First-principles data

crystal	system	theory	remark	IR intensity per cell from the dynamic dipole normal to the surface [km/mol]
hydroxylated (101) face of α-cristobalite SiO<sub>2</sub> with 4.9 OH nm⁻² present as single silanols	band of the C-O stretch of O bonded to C and Hf (mixed with the rock of CH3 bonded to C; the higher in wavenumber of 2 such; one mode per cell) at the reacting site after the step O-HfCl3* + iPrOH → O-HfCl2(OiPr)* + HCl (earlier: HfCl4 binds at O-H and loses Cl as HCl), A<sub>cell</sub> = 1.6 nm²	r2SCAN+rVV10	not checked against measurements; the product may have lower forms	7.3
clean, 2×1-reconstructed (001) face of silicon	band of the bend of SiH bonded to Ge and two Si (2 modes per cell) at the reacting site after the step SiH2Cl2(g) → SiHCl2* + H* (at the two atoms of one dimer (bare Si and bare Ge)), A<sub>cell</sub> = 2.4 nm²	rev-vdW-DF2	not checked against measurements; the product may have lower forms	0.4
bare beta-Si<sub>3</sub>N<sub>4</sub> (0001)	band of the N-C stretch of CH3 bonded to N (mixed with the C-C stretch of CH3 bonded to C; the lower in wavenumber of 2 such; one mode per cell) at the reacting site after the step Hf(NEtMe)4 → Hf(NEtMe)3* + NEtMe*, A<sub>cell</sub> = 1.5 nm²	PBEsol	not checked against measurements; the product may have lower forms	9.6
pristine Mo(110)	band of the rock of CH3 bonded to Al and Mo (the higher in wavenumber of 2 such; one mode per cell) at the reacting site after the step AlHMe2 → AlMe2* + H*, A<sub>cell</sub> = 1.1 nm²	rev-vdW-DF2	not checked against measurements; the product may have lower forms	6.9
bare Ru(0001)	band of the skeletal bend at C bonded to O and Ru (mixed with the skeletal bend at Ru bonded to C and 9 Ru; 4 modes per cell) at the reacting site after the step W(CO)5* → W(CO)4* + CO* (earlier: W(CO)6 dissociates at its bond to CO), 1.0 nm² cell	rev-vdW-DF2	not checked against measurements; the product may have lower forms	1.3
monoclinic HfO<sub>2</sub>(001) surface after amination, with 3.8 bridging NH<sub>2</sub> per nm² and 3.8 bridging OH per nm²	band of the O-H stretch of hydrogen-bonded OH bonded to two Hf (3 modes per cell) at the reacting site before the step N-H* + MoO2Cl2 → N-MoO2Cl* + HCl, A<sub>cell</sub> = 1.1 nm²	PBEsol	not checked against measurements	3.7
OH-terminated amorphous InGaZnO<sub>4</sub> (6.9 OH nm⁻²)	band of the O-C stretch of CH bonded to two C and O (mixed with the C-C stretch of CH3 bonded to C; one mode per cell) at the reacting site before the step O-AlMe(OiPr)* + H2O → O-Al(OH)(OiPr)* + CH4 (earlier: AlMe2(OiPr) monomer binds at O-H and loses Me as CH4), A<sub>cell</sub> = 1.2 nm²	rev-vdW-DF2	not checked against measurements; one small patch, and a learned potential made the glass	17